Simulation summary

InGaZnO4 in the amorphous state, In atom (neighbours O at 2.09, 2.11, 2.14, 2.17 and 2.21 Å; nearest metal Zn at 3.12 Å; 5.17 Å from the defect) at an O vacancy (charge +1; the missing O was bonded to 1 In, 1 Ga and 1 Zn; nearest metals In at 1.9 Å, Zn at 2.1 Å, Ga at 2.3 Å, In at 3.0 Å and In at 3.4 Å)
functional: LAK on r2SCAN geometries
remark: not checked against measurements; a learned potential made the glass; it may ionize in a larger cell; the isotropic part lacks core polarization; this form is never the stable one in HSE06
a_iso(¹¹⁵In): 103 MHz
weakest principal hyperfine coupling to the indium-115 nucleus: 101 MHz
principal ¹¹⁵In hyperfine coupling constant of intermediate magnitude: 101 MHz
¹¹⁵In HFCC (largest-magnitude principal component): 106 MHz